First-principles data

- orthorhombic AgInZrSe2S2(2 1 1) (space group Imma): r2SCAN surface energy 0.4 J/m2
- rhombohedral Zr4Mn3Fe3Co2(10-11) (space group R-3m): r2SCAN surface energy 2.2 J/m2
- orthorhombic Tl3NbS4(1 2 0) (space group Pnma): r²SCAN+rVV10 surface energy 0.3 J/m2
- orthorhombic Hg3Zn3Se4S2(1 3 2) (space group Fdd2): r²SCAN+rVV10 surface energy 0.5 J/m2
- orthorhombic ZnBeSe2(1 0 0) (space group Pmc2_1): r2SCAN surface energy 0.4 J/m2
- CuNi2S4 (space group Fd-3m), (100) surface: r2SCAN surface energy 0.7 J/m2
- rhombohedral Mg13InTe7Se7(10-11) (space group R3): r2SCAN surface energy 0.5 J/m2
- cubic Laves phase LaNi2(1 1 1), spin-unpolarized: r2SCAN surface energy 1.1 J/m2
- tetragonal SrZn2Si2(1 1 2) (space group I4/mmm): r2SCAN surface energy 0.8 J/m2
- tetragonal Hf2Ni2AlSb(1 0 3) (space group I-42d), spin-unpolarized: r2SCAN surface energy 2.1 J/m2
- rhombohedral Zr8O3N9(10-11) (space group R-3): r2SCAN surface energy 1.3 J/m2
- RbLiBa2Hg2Se2S2F2 (space group C2/m), (150) surface: r²SCAN+rVV10 surface energy 0.5 J/m2